Calculated properties

ZrNbNO3 (100) (P2_1, no. 4), thickness t = 10.0 Å by WC → IP 6.73 eV